Formula & Space group & System & Functional & Remark & Result \\
\hline
VFe$_{2}$Pt$_{2}$ & C2/m & - & r2SCAN meta-GGA & doubtful & total magnetic moment per atom 0.90 μB per atom \\
FrCsKNbO$_{4}$ & I$\bar{4}$ & - & TASK & doubtful & directionally averaged hole effective mass (harmonic mean) 7.611 m0 \\
CuZnF$_{5}$ & C2/c & Cl incorporated on the F sublattice (site 1 of 3), 1 in 20 & r2SCAN meta-GGA & not the ground state & total magnetization of the cell 7.996 μ_B; largest single-site spin moment (m$_{max}$) 1.224 μ_B \\
CaAu3Sn3 & P21/m & (110) surface, 8.0 Å film & r2SCAN meta-GGA & - & workfunction 3.98 eV \\
ordered Hf$_{0.375}$Ti$_{0.625}$Si & Pm & Ga incorporated on the Si sublattice (site 4 of 8), 1 in 16 & DFT (PBEsol) & - & substitution energy 0.65 eV \\
HgSe & Pmn2$_{1}$ & (100) surface, 7.9 Å film & HSE06 hybrid DFT & doubtful: a label or description may not fit the structure that was computed & electron affinity χ 4.39 eV \\
VTc & Pm$\bar{3}$m & (110) surface, 4.2 Å film & r2SCAN meta-GGA & - & workfunction 4.53 eV \\
CsBeF$_{3}$ & P2$_{1}$2$_{1}$2$_{1}$ & (100) surface, 9.6 Å film & DFT (PBEsol) & - & ionization potential (IP) 6.89 eV \\